First-principles data

Crystal  Symmetry  Case  Functional  Remark  Result
amorphous In-Ga-O with In:Ga = 1:2  -  Ga atom (neighbours O at 1.87, 1.89, 1.90, 1.91 and 2.34 Å; nearest metal Ga at 2.86 Å), undefected host, quenched structure no. 5  r²SCAN  not checked against measurements; a learned potential made the glass  initial-state Ga 1s binding-energy shift (relative to its element's mean in the defect-free film) 0.15 eV
acid dissociation [Ce(C6H5O7)(H2O)5]⁺ ⇌ [Ce(C6H5O7)(OH)(H2O)4] + H⁺ in water  -  ligand, in any protonation state: citrate  PBE0-D3(BJ)/SMD//B3LYP-D4 with 12 explicit outer waters  the same calculation in ωB97M-V/SMD missed its lab check; the method's mean absolute error on like measurements is 2.2 log units  pKa at 25 °C 6.3
cubic yttrium(III) oxide  -  Zr-on-Y substitution, Y site surrounded by 6 O atoms averaging 2.28 Å away, m_tot(q = 0) = 1 μB, m_tot(q = -1) = 0 μB, q = 0 not in its ground-state configuration  HSE06  the host also self-traps holes; such values missed their lab check  emission width at 0 K (hole capture at charge -1) 0.49 eV
hydroxylated (0001) surface of hexagonal La2O3 with 10.0 OH groups per square nanometer  -  band of the O-H stretch of weakly hydrogen-bonded OH bonded to two La (mixed with the O-H stretch of OH bonded to three La; one mode per cell), 1.2 nm² surface cell  r2SCAN+rVV10  such values missed their lab check in r2SCAN+rVV10; one of several forms of this termination; rough for a hydrogen-bonded group  anharmonic wavenumber (Morse estimate) 3609 cm-1
polar orthorhombic (Pca21) Hf0.5Zr0.5O2 with Sr on 3.12% of the cation sites and W on 3.12% of the cation sites  -  stress-free, one quasi-random Hf15Zr15SrWO64 cell, uniform polarization reversal through the tetragonal structure  r2SCAN+rVV10  not checked against measurements  energy of the reversed state relative to the start, with the dopants left in place -5.4 meV per formula unit; spontaneous polarization (half the charge switched along c) 52.6 μC/cm²
interstitial H near the interface of HfO2/SiO2 on Si0.75Ge0.25(001) strained to Si  -  1.4 Å into the amorphous SiO2 from interface 4, the lower (001) face of Si0.75Ge0.25 against SiO2, bonded to 1 Si at charge +1, bonded to 1 Si at charge -1  HSE06  one site in one model; its rebonding leaves an atom further out short of a bond  net spin moment (charge state +1) 0.00 μB; length of the H atom's shortest bond, to Si (charge state +1) 1.480 Å; intrinsic atomic orbital (IAO) charge of the H atom (charge state +1) -0.11 e
H2* on CsCl-structured RuSi(110), Ru/Si-terminated, precovered with 14.4 Si nm⁻²  -  supercell area of 0.97 nm²  rev-vdW-DF2  this method missed its lab check on clean surfaces  adsorption energy (negative if bound) -0.06 eV
α-cristobalite SiO2(101) with 4.9 single silanols per nm²  -  band of the Si-O stretch of OH bonded to Ru and Si (mixed with the bend of CH bonded to two C and Ru; one mode per cell) at the reacting site after the step O-H* + RuCp2 → O-Ru(C5H5)* + CpH, 1.6 nm² cell  r2SCAN+rVV10  such values missed their lab check in r2SCAN+rVV10; the product may have lower forms  harmonic wavenumber 864 cm-1
hafnium orthosilicate (HfSiO4)  I41/amd  Au-on-Hf substitution  r²SCAN  -  Bader charge of the Au atom (defect charge +3) 1.77 e; Bader charge of the Au atom (defect charge +1) 1.74 e; Bader charge of the Au atom (defect charge 0) 1.59 e; Bader charge of the Au atom (defect charge -1) 1.41 e; Bader charge of the Au atom (defect charge -2) 1.13 e; Bader charge of the Au atom (defect charge -3) 0.63 e
gas-phase ligand exchange via proton transfer PtF6 + (CH3)3CNH2 → Pt((CH3)3CNH)F5 + HF  -  -  transition-state theory with Eckart tunneling on PW6B95-D3(BJ)//ωB97X-D3(BJ)  the same calculation in ωB97M-V missed its lab check on rates; in ωB97M-V at 300 °C it's limited by collisions, so only an upper bound; overstated, as the saddle lies below the reactants; strong spin-orbit coupling is left out  log10 of the rate constant in cm³ molecule⁻¹ s⁻¹ (100 °C, high-pressure limit) -9.5; log10 of the rate constant in cm³ molecule⁻¹ s⁻¹ (200 °C, high-pressure limit) -9.5; log10 of the rate constant in cm³ molecule⁻¹ s⁻¹ (300 °C, high-pressure limit) -9.4; log10 of the rate constant in cm³ molecule⁻¹ s⁻¹ (400 °C, high-pressure limit) -9.4
clean (001)-oriented C54 TiSi2 surface  -  surface Ti atom (bonded to 8 Si, and to S of the adsorbate; 0.1 Å below the adsorbate-free surface's top heavy atom) beside adsorbed atomic S, surface coverage 0.64 nm⁻²  RPBE ΔSCF on r2SCAN+rVV10 geometries  its lab check passed, but had no case like this; the thin slab distorts; the surface is metastable, as it has a lower form  core-level Ti 2p3/2 binding-energy shift (relative to the substrate's own line) 0.40 eV
amorphous 1:4:1 indium-gallium-zinc oxide  -  Ga atom (neighbours O at 1.83, 1.88 and 1.96 Å; H at 1.54 Å; nearest metal Ga at 2.81 Å; 1.54 Å from the defect) at interstitial H (charge -1; as H on metal; nearest metals Ga at 1.5 Å, Ga at 2.6 Å, Ga at 2.6 Å, In at 2.9 Å and Zn at 3.2 Å)  HSE06 ΔSCF on r2SCAN geometries  not checked against measurements; a learned potential made the glass; usually not the lowest form at this charge; includes a lasting rearrangement of the glass; without the cell's charged background, about 0.2 eV higher per unit of positive charge  core-level Ga 2p binding-energy shift (relative to its element's mean in the defect-free film) -0.09 eV
IrAl intermetallic  Pm-3m  Mg diffusion by exchange with a vacancy, replacing iridium, with an iridium-site vacancy as its partner  PBEsol on r2SCAN geometries  the same calculation in r2SCAN missed its lab check; an upper bound  activation energy of diffusion at a fixed vacancy concentration 4.78 eV
amorphous Ga-Zn-O with Ga:Zn = 1:5  -  Ga atom (bonded to 4 O; 3.77 Å from the defect) at interstitial H (charge -1; as H on metal; nearest metals Zn at 1.7 Å, Zn at 2.0 Å, Zn at 2.4 Å, Zn at 2.5 Å and Zn at 2.9 Å)  LAK on r2SCAN geometries  such values missed their lab check; a learned potential made the glass; usually not the lowest form at this charge; the sign means little, as η is near 1  quadrupole coupling C_Q of ⁷¹Ga -12.0 MHz
solid Pd(C7H5O2)2 (C7H5O2 has SMILES O=c1cccccc1[O-])  -  crystalline molecular solid, P21/c symmetry, primitive-cell Z = 4  r2SCAN-D4//rev-vdW-DF2  the same calculation in rev-vdW-DF2 missed its lab check on differences between like compounds; melting and decomposition are ignored; this method overstates metal-organics' vapor pressures, on average over tenfold  log10 of the vapor pressure in Pa (25 °C) -9.9; log10 of the vapor pressure in Pa (225 °C) 0.6; log10 of the vapor pressure in Pa (275 °C) 2.0; log10 of the vapor pressure in Pa (325 °C) 3.2; sublimation temperature at a vapor pressure of 1 Torr 553 K
the reaction IrF6* → IrF5* + F* on Ir(100)  -  -  RPBE//rev-vdW-DF2  this method puts whole depositions too far uphill  reaction energy (each species adsorbed separately) -1.24 eV
a regular Si-O bond near the interface of HfO2/nitrided SiO2 on Si(001)  -  1.4 Å into the amorphous SiO2 from interface 2, the first interface of SiO2 with HfO2, total charge 0, reaction: Si-O + H2 → Si-H + H-O  r2SCAN+rVV10  one path at one site in one model; an end point may not be fully relaxed; not checked against measurements  reverse barrier 0.52 eV
the gas-phase dissociation Zr(tBu)(OMe)3 → Zr(OMe)3 + tBu  -  -  PBE0-D3(BJ)//ωB97X-D3(BJ)  not checked against measurements  bond dissociation energy at 0 K 2.45 eV
La- and Cl-doped o-ZrO2 (Pca2₁), La on 6.25% of cation sites and Cl on 3.12% of anion sites  -  fully relaxed, single Zr30La2O62Cl2 SQS  r²SCAN  not checked against measurements  mean optical permittivity 5.05
Pt(cyclo-C(CH2)CHCHCHCH)(CH3)3* → Pt(CH3)3* + cyclo-C(CH2)CHCHCHCH* on Pt(111)  -  -  r2SCAN+rVV10//rev-vdW-DF2  the same calculation in rev-vdW-DF2 missed its lab check; an adsorbate's ring lies on the surface, and has nearly left its metal  activation barrier from the adsorbed reactant 0.05 eV
amorphous 2:1:2 indium-gallium-zinc oxide  -  Ga atom (bonded to 5 O; to 4 O without the defect; 2.55 Å from the defect) at interstitial H (charge -1; as a hydroxyl; nearest metals Ga at 2.3 Å, Ga at 2.5 Å, Ga at 2.6 Å, Zn at 2.6 Å and In at 2.6 Å)  LAK on r2SCAN geometries  such values missed their lab check; a learned potential made the glass; metals trap two of the electrons, and in HSE06 such forms are almost never as stable as charge +1; includes a lasting rearrangement of the glass  quadrupole coupling C_Q of ⁷¹Ga 18.8 MHz
amorphous Ga-Zn-O with Ga:Zn = 1:2  -  Ga atom (bonded to 4 O; 3.64 Å from the defect) at interstitial H (charge -1; as H on metal; nearest metals Zn at 1.6 Å, Zn at 2.0 Å, Zn at 2.7 Å, Zn at 2.9 Å and Zn at 3.0 Å)  r²SCAN  not checked against measurements; a learned potential made the glass; usually not the lowest form at this charge; includes a lasting rearrangement of the glass; without the cell's charged background, about 0.2 eV higher per unit of positive charge; with the core hole its sign may differ  initial-state Ga 1s binding-energy shift (relative to its element's mean in the defect-free film) 0.02 eV; initial-state Ga 1s binding-energy shift (relative to the same atom without the defect) 0.03 eV
polar orthorhombic (Pca21) HfO2 with Al on 3.12% of the cation sites, Y on 3.12% of the cation sites and compensating vacancies on 1.56% of the O sites  -  stress-free, one quasi-random Hf30AlYO63 cell, single domain, axis 1 the long one and 3 along the polarization as counted from fluorite  r2SCAN+rVV10  not checked against measurements  piezoelectric constant d33 -2.1 pm/V; piezoelectric constant d31 -3.5 pm/V; piezoelectric constant d32 -1.6 pm/V; piezoelectric constant d15 -2.7 pm/V; piezoelectric constant d24 7.5 pm/V; piezoelectric constant d33,f of a clamped film (along c) -3.57 pm/V
the reaction MoO2Cl2(g) + 10 SiHCl3(g) → MoSi2(s) + 8 SiCl4(g) + 3 H2(g) + 2 H2O(g)  -  -  optB88-vdW//rev-vdW-DF2  this method missed its lab check, putting depositions too far uphill  electronic reaction energy -1.63 eV; reaction free energy with each gas at 1 bar (200 °C) -1.68 eV; reaction free energy with each gas at 1 bar (300 °C) -1.73 eV; reaction free energy with each gas at 1 bar (400 °C) -1.77 eV